An O atom (bonded to 2 In, 1 Ga and 1 Zn; 3.35 Å from the defect) at interstitial H (charge -1; as a hydroxyl; nearest metals Ga at 2.3 Å, In at 2.5 Å, In at 2.7 Å, In at 2.9 Å and Zn at 3.2 Å) in amorphous In-Ga-Zn oxide (In:Ga:Zn = 2:2:1) was studied in LAK on r²SCAN geometries (remark: such values missed their lab check; a learned potential made the glass; metals trap two of the electrons, and in HSE06 such forms are almost never as stable as charge +1), where its ¹⁷O quadrupolar coupling constant C_Q equals 2.99 MHz.